Q: What does PBEsol give for the (11-20) surface of CeTi2O6 (space group P-31m) (10.1 Å film)?
A: The ionization potential is 7.07 eV.